Calculated properties

According to HISS, a complex of substitutional Sn and a H interstitial in diamond-cubic Ge [Fd-3m, No. 227] (net spin 1 μB at charge 0 and 0 μB at charge -1) (remark: one charge is never the lowest (negative U)) has a mass-weighted displacement ΔQ between the charge states (0/-1) of 2.43 amu^½ Å and a largest displacement of an atom between the charge states (0/-1) of 0.16 Å.